Computed values

Task: estimate the PBE0-D3(BJ)//ωB97X-D3(BJ) result for the gas-phase ligand exchange Ir(acac)(CO)2 + Al(CH3)2Cl → IrCl(CO)2 + Al(acac)(CH3)2 (acac: acetylacetonate) (remark: not checked against measurements).
Answer: 298 K enthalpy of the transition structure for elementary step 2 of 2 on the singlet PES relative to infinitely separated reactants -77.5 kJ mol⁻¹

Task: estimate the r²SCAN result for a gold interstitial defect (Auᵢ) in low quartz (silica) (net spin 1 μB at charge +2 and 0 μB at charge +1) (remark: one charge would lose its carrier to a band).
Answer: ΔQ (+2/+1) 2.82 amu^½ Å and maximum displacement of any atom between the q = +2 and q = +1 geometries 0.28 Å

Task: estimate the ωB97M-V/SMD//B3LYP-D4 with no outer waters result for the [Co(P₂O₇)(H₂O)₄]²⁻ anion in water (octahedral, quartet, ligand bound by 2 phosphoryl O; ligand, in any protonation state: pyrophosphate).
Answer: Wiberg bond order from Co to the ligand's phosphoryl O 0.20, min. Co–O(aqua) Wiberg bond order (WBO) 0.14 and highest WBI among the Co–H2O bonds 0.16

Task: estimate the B2GP-PLYP-D3(BJ)//ωB97X-D3(BJ) result for the gas-phase dissociative ionization e⁻ + LaEtCl2 → LaCl2 + C2H5⁺ + 2 e⁻ (remark: not checked against measurements).
Answer: thermochemical threshold E_th(0 K) 10.74 eV